We ran ωB97M-V//ωB97X-D3(BJ) on the encounter complex for gas-phase conversion of CuI and Al(CH3)2Cl into CuCl and Al(CH3)2I by ligand exchange (singlet) (remark: not checked against measurements) and found that its enthalpy relative to the separated reactants at 298 K is -117.9 kJ/mol. When a Ga atom (bonded to 5 O; 3.97 Å from the defect) at interstitial H (charge +1; as a hydroxyl; nearest metals Ga at 2.4 Å, Ga at 2.4 Å, Zn at 2.6 Å, Zn at 2.7 Å and In at 2.8 Å) in non-crystalline In–Ga–Zn oxide with [In]:[Ga]:[Zn] = 1:2:1 is calculated with HSE06 on r2SCAN geometries (remark: such values missed their lab check; a learned potential made the glass), the ⁷¹Ga quadrupole coupling C_Q (eQV_zz/h) is 17.0 MHz. When a ligand-transfer intermediate in the gas-phase reaction Ta(CH3)Cl4 + Al(CH3)3 → Ta(CH3)2Cl3 + Al(CH3)2Cl (singlet, with both the old and the new bonds) is calculated with ωB97X-D3(BJ), the entropy change from the isolated reactants at 298 K and 1 bar is -196.5 J/(mol K), the r(Ta–H) for the extra bond linking the two reactants is 2.25 Å, the Mayer bond order (MBO) of the additional Ta–H bond linking the reactants is 0.14 and the q_Hirshfeld (first reactant fragment) is 0.01 e. We ran HSE06 on r2SCAN geometries on an O atom (bonded to 3 Ga; 3.91 Å from the defect) at an O vacancy (charge +2; the missing O was bonded to 3 Ga; nearest metals Ga at 1.9 Å, Ga at 2.2 Å, Ga at 2.9 Å, Ga at 3.0 Å and Ga at 3.2 Å) in non-crystalline Ga2O3 (remark: such values missed their lab check; a learned potential made the glass; includes a lasting rearrangement of the glass) and found that its ¹⁷O QCC (C_Q) is 5.90 MHz. When Si at a substitutional site neighboring a single vacancy in diamond (carbon) (charge -1, spin 1/2, about C2h symmetry, nucleus: C with 4 C at 1.53 to 1.55 Å, 2.46 Å from the atom with the most spin, mean of 4 alike) is calculated with HSE06 hybrid DFT, the ¹³C Fermi contact term a is 7.98 MHz, the dipolar ¹³C hyperfine coupling constant T (A∥ = a_iso + 2T) is 2.09 MHz, the Voronoi spin population of the atom is 0.014 electrons, the PAW-sphere s spin population of the atom is 0.001 electrons and the N_p↑ − N_p↓ in the atom's PAW sphere is 0.011 electrons. When an O atom (neighbours Zn at 1.84 Å (which has 4 O), Zn at 1.98 Å (4 O), Zn at 1.99 Å (4 O), Zn at 2.09 Å (4 O)) in amorphous Ga-Zn-O with Ga:Zn = 1:5 (defect-free, quenched sample 5) is calculated with r2SCAN ΔSCF (remark: not checked against measurements; a learned potential made the glass), the oxygen 1s core-level binding energy minus its mean value in the film without defects is -0.13 eV. When an O atom (bonded to 2 In and 1 Ga; 2.46 Å from the defect) at interstitial H (charge -1; as H on metal; nearest metals In at 1.8 Å, Ga at 1.9 Å, Ga at 2.6 Å, In at 2.7 Å and Ga at 3.2 Å) in amorphous In-Ga-O with In:Ga = 1:2 is calculated with LAK on r2SCAN geometries (remark: such values missed their lab check; a learned potential made the glass; usually not the lowest form at this charge), the ¹⁷O QCC (C_Q) is 4.05 MHz. When Sc/W co-substituted Pca2₁ ZrO2 (Sc on 6.25% of cation sites, W on 3.12% of cation sites) (stress-free, one quasi-random Zr29Sc2WO64 cell) is calculated with r2SCAN+rVV10 (remark: not checked against measurements), the bulk modulus (Voigt–Reuss–Hill average) is 201 GPa and the Hill-averaged shear modulus is 106 GPa. We ran r2SCAN+rVV10 on an Ir(110)/m-HfO2(001) (P21/c)/Ir(110) capacitor under short-circuit boundary conditions (8 cation planes thick, clamped to the polar phase's lattice, twofold axis a along the polar phase's long axis, fcc Ir strained to fit the film, abrupt single-domain model) (remark: not checked against measurements) and found that its magnitude of the out-of-plane electric field in the film is 0.0 MV/cm. We ran HSE06 ΔSCF on r2SCAN+rVV10 geometries on a Si atom (in C6H18BiClSbSi2; bonded to 3 C and Sb; one of 2 alike) of the adsorbed product of the step O-BiCl2* + Sb(SiMe3)3 → O-BiCl(Sb(SiMe3)2)* + SiMe3Cl (earlier: BiCl3 binds at O-H and loses Cl as HCl) on (101) face of alpha-cristobalite SiO2 carrying 4.9 hydroxyls per square nanometre as single silanols (coverage 0.61 per nm²) (remark: not checked against measurements; the product may have lower forms; less sure, as electrons probably drifted into a level that the hole pulls down) and found that its core-level Si 2p3/2 binding-energy shift (relative to Si bonded to 3 C and Sb in gaseous Sb(SiMe3)3) is 0.04 eV. We ran DFT (PBEsol) on the band of the umbrella of GeH3 bonded to Ge (one mode per cell) at the reacting site after the step Ge2H6(g) → Ge2H5* + H* (at the two atoms of one dimer (bare Ge and bare Ge)) on otherwise H-covered Si(001)-2×1 (2.4 nm² cell) (remark: the product may have lower forms) and found that its harmonic frequency is 746 cm⁻¹. We ran r2SCAN+rVV10 on the band of the C-H stretch of CH bonded to two C and two Ta (4 modes per cell) at the reacting site after the step RuCp2 → Ru(C5H5)* + C5H5* on bare Ta(110) surface (1.2 nm² cell) (remark: not checked against measurements; the product may have lower forms) and found that its IR band intensity per simulation cell (electric field along the surface normal) is 1.1 km/mol. When Te replacing O in alpha-aluminum oxide (net spin 1 μB at charge +3 and 0 μB at charge +2, in a metastable form at charge +2) is calculated with DD-r2SCAN (remark: one charge is never the lowest (negative U); such barriers missed their lab check, and real ones can be far lower), the ΔE_b for e⁻ capture (Marcus), initial charge state +3 is 2.23 eV and the Marcus hole-capture barrier, q = +2 is 1.39 eV. When vacancy-assisted Mn migration in titanium monosilicide (TiSi) (Pnma) (on Ti's site, paired with a vacancy of Ti, axes b < c < a) is calculated with r2SCAN meta-GGA (remark: not checked against measurements; activation energies built on it missed their lab check), the energy barrier for migration parallel to [010] is 3.15 eV, the upper-bound activation energy for migration in three dimensions is 3.62 eV and the energy of the highest solute–vacancy exchange transition state above the lowest-energy solute–vacancy pair is 1.96 eV. When the reaction Si-CH3 + CH3OH → Si-OCH3 + CH4 of one molecule with one Si-CH3 bond in low-k organosilicate glass (SiCOH) with a 1:1 CH3:Si ratio (Si22C22O33H66 supercell) (at one 1.85 Å bond picked for a low transition state, with the attacked Si bonded to 2 O and 2 C, and the leaving C to 3 H and 1 Si at angles of 111°, 111° and 112° to the bond, in the product) is calculated with r2SCAN+rVV10 (remark: the glass is a bond-switching model), the Bader charge on the attacked Si atom is 3.14 e and the net Bader charge on the reacting molecule's O is -1.39 e. When free-standing GeO2 in the rutile structure (P42/mnm, (100) slab, thickness = 6 cation layers) (2×2 cell, with 3 H2O taken up on each face per 51 Å² cell) is calculated with LDA on r2SCAN+rVV10 geometries (remark: not checked against measurements; sensitive to the arrangement of H), the magnitude of the vacuum potential step across the slab is 0.00 eV. When Be/Hf co-doped rocksalt AlN with 8.33% Be and 8.33% Hf on the cation sites (stress-free, one quasi-random Al40Be4Hf4N48 cell) is calculated with HSE06 on r2SCAN+rVV10 geometries (remark: this method missed its lab check), the calculated electronic band gap (counting any defect levels) is 3.51 eV. We ran ωB97M-V/C-PCM//B3LYP-D4 on the aqueous oxidation of the In-P bond of In(OH)2(H2O)-PH2 (a cluster model of InP) by H2O2 (1 further explicit water, etchant at 1 mol/L, multistep oxidation) (remark: this method missed its lab check; probably too high, as this functional overestimates saddles with a long O-O bond; includes the metal's uptake of water; the metal may hold too few waters) and found that its Gibbs energy of the first transition state relative to the separated reactants (P-O forms, O-O breaks and H transfer, 25 °C) is 118.2 kJ/mol. When Mg on B's site next to a vacancy of N in h-BN (P63/mmc) (at the measured lattice, charge 0, atom: N with 2 B at 1.37 to 1.40 Å and 1 Mg at 1.90 Å, 1.9 Å from the defect) is calculated with PBEsol ΔSCF on r2SCAN geometries (remark: such values missed their lab check), the N 1s core-level shift relative to the perfect crystal is -2.29 eV. When the second saddle point on the path by which water cleaves the Ge–O bond of the SiGe model compound GeH2(SiH3)-OH in aqueous solution (3 further explicit waters, in pure water, associative path; at this point: Ge-O breaks and 2 H transfers) is calculated with ωB97M-V/SMD//B3LYP-D4, the Ge-O Wiberg bond order (bond to the leaving group) is 0.28, the intrinsic atomic orbital partial charge on the central germanium atom is 0.61 e and the q_IAO(leaving O) is -0.73 e. When Zn-doped InAlP2 (P-4m2, 6.25% of Al sites substituted, 6.8×10²⁰ cm⁻³) (ordered alloy, periodic array of neutral dopants, at the undoped r2SCAN lattice, no spin-orbit coupling) is calculated with r2SCAN meta-GGA (remark: not checked against measurements), the energy of the conduction-band valley at fractional position 0.21 along the Γ→Z line relative to the conduction-band minimum, undoped host is 0.134 eV, the change on doping in the energy of the conduction valley at 0.21 of the way from Γ to Z relative to the band edge is -0.012 eV, the energy of the R-point conduction-band valley above the conduction-band minimum (undoped host) is 0.267 eV and the Δ(E_R − E_CBM) of the conduction valley at R on doping is -0.027 eV. When dissociation of adsorbed Si3H8 into SiH3SiH2SiH2* and H* on Si-terminated CoSi2(111) bearing 1.8 PF3 per nm² (1.12 nm² cell) is calculated with RPBE//rev-vdW-DF2 (remark: the reactant is unbound in this method, so this means little), the E_TS − E_IS, with the adsorbed reactant as initial state is 0.71 eV. We ran DD-RSH-CAM on Si replacing O in ZnMgO2 (Pmc21) (an ordered alloy, on the 2a site with 2 Mg + 2 Zn neighbours at a mean 1.98 Å) (remark: this charge state isn't settled) and found that its distance between Si and its nearest neighbor Zn in the -1 charge state is 2.29 Å and its off-center distance of the Si dopant, charge state -1 is 0.24 Å. We ran r2SCAN meta-GGA on interstitial H near the interface of Si3N4 with Al0.25Ga0.75N of either polarity (2.0 Å into the amorphous Si3N4 from interface 2, the N face, (000-1), of Al0.25Ga0.75N against Si3N4, bonded to 1 N at charge +1, bonded to 1 N at charge -1) (remark: one site in one model; includes a wider rearrangement of the stack; the defect moves or rebonds away from this site; the H stays a proton, with its electrons on the stack's own atoms; not converged with the cell's size; the same calculation in HSE06 missed its lab check) and found that its effective electron correlation energy, U_eff, of the defect in charge state 0 is -2.23 eV.